rev-vdW-DF2 with HSE06 band edges gives a Gd atom occupying a Si lattice site in silicon carbodiimide nitride (Si$_{2}$CN$_{4}$) (Aea2) (Δμ$_{i}$ = 0 for all elements, relative to the elemental phases) (remark: not converged with the cell's size; the guest's 4f shell is frozen; not checked against measurements) a ΔH$_{f}$ (E$_{F}$ = E$_{VBM}$ + E$_{g}$/2) of 0.23 eV and a thermodynamically stable charge state at E$_{F}$ = E$_{VBM}$ + E$_{g}$/2 of -1 e.
CCSD(T)//ωB97X-D3(BJ) gives gaseous TaH2Cl2 (name: dichlorodihydridotantalum) (remark: not checked against measurements) an ionization energy without geometry relaxation of 7.92 eV, an adiabatic ionisation potential (AIP) of 7.73 eV, a vertical electron affinity of 1.03 eV, an AEA of 1.36 eV and an anion VDE of 1.75 eV.
a collision-limit estimate on ωB97M-V//PBE0-D3(BJ) gives the gas-phase reaction PbH4 → PbH3 + H (remark: not checked against measurements) a log10 of the upper-bound first-order rate constant (s⁻¹) in the high-pressure limit at 200 °C of -13.8, a log10 of the upper-bound first-order rate constant (s⁻¹) in the high-pressure limit at 300 °C of -8.4 and a log10 of the upper-bound first-order rate constant (s⁻¹) in the high-pressure limit at 400 °C of -4.6.
r2SCAN+rVV10//rev-vdW-DF2 predicts that the reaction Si2H6* + Br* → SiH3SiH2* + HBr* on Si-terminated C54-TiSi2(111) precovered with 8.8 Br per nm² (surface cell area 1.36 nm²) (remark: the same calculation in rev-vdW-DF2 missed its lab check on clean surfaces' barriers; the surface itself rearranges; an adsorbed state may be short-lived; the layer rearranges into a higher form than its reference, and a lower one may exist; the layer has a lower arrangement that the search missed; the barrier may be too high, as the path starts above the reactants' lowest state; the layer rearranges into a lower form than its reference; the search may have missed a lower arrangement of the layer; may include a further rebuilding of the surface; the layer is metastable) has a reverse barrier referenced to the products adsorbed separately of 0.76 eV.
rev-vdW-DF2 predicts that Al(CH3CH(CH2)CH3)3 adsorbed on Al-terminated θ-CuAl2(001) precovered with 15.9 Al per nm² (surface cell area 1.83 nm²) (remark: the surface itself rearranges; a bond is so stretched that an adsorbate may be little more than its pieces; an adsorbed state may be short-lived) has a net adsorbate charge (Bader partitioning of the electron density) of -0.49 e, a change in surface work function after adsorption of -0.28 eV and a highest unscaled harmonic adsorbate frequency ω$_{max}$ of 2996 cm-1.
ωB97M-V/SMD//B3LYP-D4 predicts that the oxidation of the Ga–N bond in the GaN cluster model Ga(OH)$_{2}$(H$_{2}$O)-NH$_{2}$ by H$_{2}$O$_{2}$ in aqueous solution (3 extra explicit H2O, [etchant] = 1 M, multistep oxidation pathway) (remark: this method missed its lab check; the change with temperature is unreliable; probably too high, as this functional overestimates saddles with a long O-O bond; the metal has fewer neighbors than in many solids, so may react far more easily than its film; the metal may hold too few waters; ωB97M-V's barriers on metals are below measured ones) has a Gibbs energy of activation at 80 °C taken as the largest increase from the reactants or any preceding minimum of 172.8 kJ/mol and a lg(k/s⁻¹) per bond from Eyring theory at 80 °C and c(etchant) = 1 mol/L of -12.7.
transition-state theory with Eckart tunneling on r2SCAN-D4//ωB97X-D3(BJ) gives the gas-phase reaction Hf(CH3O)(MeCp)2(CH3) + HOSiH2OSiH2OH → Hf(OSiH2OSiH2OH)(MeCp)2(CH3) + CH3OH (second reactant: a molecular model of a pair of neighbouring silanols; surface modeled: silica) (remark: not checked against measurements; a proton relay through the neighboring OH wasn't searched, and can be far lower; overstated, as the saddle lies below the reactants) a log10 k at 100 °C (high-pressure limit, k in cm³ molecule⁻¹ s⁻¹) of -15.0, a log10 k at 200 °C (high-pressure limit, k in cm³ molecule⁻¹ s⁻¹) of -15.7, a log10 k at 300 °C (high-pressure limit, k in cm³ molecule⁻¹ s⁻¹) of -16.1 and a log10 k at 400 °C (high-pressure limit, k in cm³ molecule⁻¹ s⁻¹) of -16.4.
LAK on r2SCAN geometries predicts that an H on metal at an O vacancy holding one H (charge +1) in amorphous In-Ga-Zn oxide (In:Ga:Zn = 1:3:2) (remark: such values missed their lab check, which had only other elements; a learned potential made the glass) has a mean abs(C_Q) for ²H over 17 sites of 0.064 MHz, a ²H C_Q magnitude (min. of 17 sites) of 0.033 MHz, an unsigned quadrupolar coupling C_Q of the ²H nucleus, greatest value among 17 sites of 0.093 MHz, a ²H C_Q magnitude std. dev. (1σ, 17 sites) of 0.015 MHz, a size of the quadrupole coupling C_Q of ²H (mean over the 4 sites where it's bonded to 2 Ga) of 0.068 MHz and a size of the quadrupole coupling C_Q of ²H (mean over the 4 sites where it's bonded to 1 Ga and 1 Zn) of 0.079 MHz.
HISS + one-dimensional multiphonon theory with HSE06 coupling predicts that a Zn atom occupying a Si lattice site in beta-trisilicon tetranitride (spin state with total moment 2 μB for defect charge 0 and 1 μB for defect charge -1) (remark: from an extrapolated curve; near or past the s-wave limit, so it only shows fast capture; such values missed their lab check badly, and real capture can be far faster) has a σ$_{p}$ (direct multiphonon, 300 K, q = -1) of 1.9e-12 cm².
r²SCAN predicts that an O atom (bonded to 3 In and 1 Zn; 2.94 Å from the defect) at an O vacancy holding two H (charge 0; as two H on metals; the missing O was bonded to 3 In and 1 Zn; nearest metals Zn at 1.9 Å, In at 2.2 Å, In at 2.2 Å, In at 2.3 Å and Ga at 3.1 Å) in amorphous InGaZnO4 (cooled at 3 K/ps) (remark: such values missed their lab check; a learned potential made the glass) has a ¹⁷O NMR quadrupolar coupling parameter C_Q of 2.07 MHz and an asymmetry η$_{Q}$ of the quadrupole coupling tensor of 0.31.
ωB97M-V//ωB97X-D3(BJ) gives the gas-phase dissociative electron attachment e⁻ + SiMe3(NEt2) → SiMe3 + NEt2⁻ (remark: not checked against measurements) a minimum energy thermochemically required for the reaction at 0 K of 3.45 eV.
scalar-relativistic r2SCAN gives the isolated neutral H–Cd diatomic system (b = 0 trajectory on the lowest electronic state found, as a function of relative translational energy) (remark: not checked against measurements) a minimum internuclear distance at a collision energy of 1000 eV of 0.197 Å and a minimum internuclear distance at a collision energy of 3000 eV of 0.1056 Å.
r2SCAN + Boltzmann transport with a constant mean free path gives Y2BiO2 (I4/mmm) (r2SCAN structure) (remark: this method missed its lab check; may not be converged; so anisotropic that a polycrystal's value can lie far from the mean; numerically unsure, as it hardly conducts in one direction) an ordinary Hall coefficient R$_{0}$ at 295 K in a weak field parallel to a (negative for electron-like carriers) of -4.16 ×10⁻¹⁰ m³/C, a weak-field ordinary Hall constant at 295 K for a c-axis field (positive if hole-like) of 0.008 ×10⁻¹⁰ m³/C and a directionally averaged low-field Hall coefficient R$_{0}$ at T = 295 K of -2.77 ×10⁻¹⁰ m³/C.
ωB97M-V//ωB97X-D3(BJ) predicts that the gas-phase dissociation GaMe3(NHMe2) → GaMe2(NHMe2) + CH3 (remark: not checked against measurements) has a bond cleavage energy at 0 K of 3.38 eV.
rev-vdW-DF2 gives Ru(cyclo[C(C(CH3)2)CHCHC(CH3)CHCH])(tmm) adsorbed on Ru(0001) (tmm: trimethylenemethane) (remark: this method missed its lab check) a formation energy referenced to solid Ru and gas-phase CH$_{4}$ and H$_{2}$ of 10.10 eV.
r2SCAN+rVV10//rev-vdW-DF2 predicts that an adlayer of NH2 on Co/Si-terminated CoSi(100) (1.17 nm² cell) (remark: not checked against measurements; the energy of spin polarization is rev-vdW-DF2's; the slab's lower magnetic state isn't used) has a mean energy of formation per adsorbate from NH$_{3}$(g) and H$_{2}$(g) at 0.9 per nm² of -1.05 eV, a mean energy of formation per adsorbate from NH$_{3}$(g) and H$_{2}$(g) at 3.4 per nm² of -0.94 eV and a mean energy of formation per adsorbate from NH$_{3}$(g) and H$_{2}$(g) at 5.1 per nm² of -0.87 eV.
detailed balance with unit sticking on rev-vdW-DF2 gives PF3 adsorbed on Co(0001) (remark: this method missed its lab check on binding energies) a log10 of the desorption rate constant in s⁻¹ at 200 °C of 1.5, a log10 of the desorption rate constant in s⁻¹ at 300 °C of 4.0 and a log10 of the desorption rate constant in s⁻¹ at 400 °C of 5.8.
optB86b-vdW on r2SCAN geometries gives Cu migration by the vacancy mechanism in MoSi2 (I4/mmm) (on Mo's site, paired with a vacancy of Mo) (remark: the same calculation in r2SCAN missed its lab check; may not be converged with the cell's size; an upper bound) an activation energy of diffusion at a fixed vacancy concentration of 5.65 eV.
ωB97X-D3(BJ) gives gaseous SiF3(hfac)⁻ (doublet, anion of: trifluoro(hexafluoroacetylacetonato)silane) a shortest central atom–ligand distance d(Si–F) of 1.620 Å, a largest Si–F separation between centre and ligand of 1.652 Å, a shortest central atom–ligand distance d(Si–O) of 1.700 Å, a largest Si–O separation between centre and ligand of 1.805 Å, a min ∠F-Si-F of 91 ° and a maximum F-Si-F angle of 120 °.
PBEsol predicts that migration of the Co$_{Ni}$–V$_{Ni}$ pair in MnP-type nickel monosilicide (path: the lowest for long-range travel along one line) (remark: a rival form or path lies close; not checked against measurements) has an E$_{m}$(ΔV/V$_{0}$ = -1.5%, hydrostatic strain) of 2.595 eV, an E$_{m}$(ΔV/V$_{0}$ = +1.5%, hydrostatic strain) of 2.549 eV, a diffusion barrier at -2% equibiaxial strain in the (001) plane of 2.766 eV, a diffusion barrier at +2% equibiaxial strain in the (001) plane of 2.291 eV, a migration barrier E$_{m}$, uniaxially stressed along [100] to -1% strain of 2.622 eV and a migration barrier E$_{m}$, uniaxially stressed along [100] to +1% strain of 2.524 eV.
DD-RSH-CAM gives a Ga atom occupying an In lattice site in ordered In$_{0.125}$Al$_{0.875}$N (Cm) (atomically ordered alloy) a distance between Ga and its nearest neighbor N in the 0 charge state of 1.93 Å and a magnitude of the Ga displacement from its lattice site for defect charge 0 of 0.01 Å.
r2SCAN+rVV10 gives single Re atom on freestanding graphene containing a V6 pore (one missing hexagon) (at the site where it adsorbs) a Bader effective charge of Re, positive for electron loss of 1.17 e and a minimum Re–C separation of 2.14 Å.
transition-state theory on PBE0-D3(BJ) predicts that the gas-phase reaction GaMe2(iBu) → GaHMe2 + Me2C=CH2 (remark: not checked against measurements) has a log10(k∞/s⁻¹) at 200 °C of -1.6, a log10(k∞/s⁻¹) at 300 °C of 0.9 and a log10(k∞/s⁻¹) at 400 °C of 2.6.
r2SCAN molecular dynamics gives the C primary knock-on atom (PKA) in carborundum (SiC) (P6$_{3}$mc) (4H, [-0.03 -0.97 1 0.8] PKA from one of the symmetry-inequivalent sites, CN = 4 (Si), 192-atom box, 0 K, 57° off a NN direction, impact parameter b = 1.6 Å for Si at 4.1 Å downrange) a peak kinetic energy of any non-PKA atom (11.9 eV recoil) of 1.6 eV, a peak kinetic energy of any non-PKA atom (14.3 eV recoil) of 2.1 eV, a peak kinetic energy of any non-PKA atom (17.2 eV recoil) of 1.9 eV, a peak kinetic energy of any non-PKA atom (20.6 eV recoil) of 2.5 eV, a peak kinetic energy of any non-PKA atom (22.6 eV recoil) of 1.1 eV and a peak kinetic energy of any non-PKA atom (24.8 eV recoil) of 1.1 eV.
r2SCAN+rVV10 predicts that the etch step (*O)Si(OH)3 + H2O(g) + H2O(g) → *OH + H2O(g) + Si(OH)4(g) (H2O breaking the last Si-O back bond, with a second H2O as the proton's relay; once the site has reacted with 1 H2O) on α-quartz SiO$_{2}$(0001) slab at a geminal hydroxyl coverage of 9.7 OH/nm² (1.44 nm² surface cell) has a slab HOMO energy vs. vacuum before the reaction step of -7.94 eV, an E$_{LUMO}$ (slab, before reaction, vs. vacuum) of -1.64 eV and an out-of-plane dipole change per cell at the transition state (relative to the surface before reaction, positive outwards) of -0.01 e Å.
PBE0-D3(BJ)//ωB97X-D3(BJ) predicts that gaseous SnH(SiH3) (name: hydrido(silyl)tin) (remark: not checked against measurements) has an ionization energy without geometry relaxation of 8.33 eV, an IP_ad (cation rearranges during geometry optimization) of 7.38 eV, a vertical electron affinity of 1.52 eV, an AEA of 1.63 eV and an anion VDE of 1.67 eV.
rev-vdW-DF2 gives interstitial fluorine just below the silicon-terminated (112) surface of tetragonal WSi$_{2}$ (F: 1.2 at./nm², strongest-binding site ≤ 2.15 Å deep) a Δr$_{max}$ (host atoms) of 1.19 Å and a lattice distortion energy of the host of 1.72 eV.
LAK on r2SCAN geometries gives a Ga atom (bonded to 4 O at 1.83 to 1.87 Å) (the higher in coupling of 2 such) in In-Ga-O in the amorphous phase (In:Ga at. ratio 1:1) (pristine, quenched model 3) (remark: such values missed their lab check; a learned potential made the glass) a ⁷¹Ga QCC (C_Q) of 9.8 MHz.
r2SCAN+rVV10 gives monoclinic (P21/c) ZrO2 with N on 3.12% of the anion sites and F on 3.12% of the anion sites (stress-free, Zr32O60N2F2 cell) an ECN(F) of 2.9 and a d$_{mean}$(F), bond length of 2.223 Å.
r2SCAN+rVV10 predicts that the reaction Si-Si + NH3 → Si-NH2 + H-Si of one molecule with one Si-Si bond in Si$_{44}$O$_{66}$ model of amorphous SiOₓ with x = 1.5 (at one 2.42 Å bond selected for low transition-state energy, attacked Si coordinated by 2 O and 2 Si, leaving Si by 2 O and 2 Si, its other bonds at 101°, 105° and 125° to the breaking bond) (remark: the glass is a bond-switching model; the search may have missed a lower form) has a zero-point energy correction to the transition-state energy relative to the free gas and the empty glass of 0.05 eV.
HSE06 ΔSCF gives an O atom (bonded to 1 H at 0.96 Å, 1 Si at 1.67 Å and 1 Hf at 2.23 Å; bonded to the added H; 1.6 Å into the amorphous SiO2 from the interface) at interstitial H (charge +1; 2.1 Å into the amorphous SiO2 from the interface) in a stack of non-crystalline HfO$_{2}$ layer over a non-crystalline SiO$_{2}$ underlayer (remark: atoms' shifts narrowly missed their lab check; one small model of the interface; not converged with the cell's size) a ΔBE (O 1s, same atom, with defect minus without) of 3.62 eV.
r2SCAN + T-matrix and Boltzmann transport gives Au on Al's site in α-Al2O3 (R-3c) (charge +2, no free-carrier scattering, 1e20 defects/cm³) (remark: this method missed its lab check on dopants that give free carriers; the defect's scattering is probably a little low; may not be converged in the phonon mesh) a 300 K lattice thermal conductivity k$_{⊥c}$ of 24.6 W m⁻¹ K⁻¹ and a lattice contribution to the thermal conductivity in the c direction at 300 K of 25.5 W m⁻¹ K⁻¹.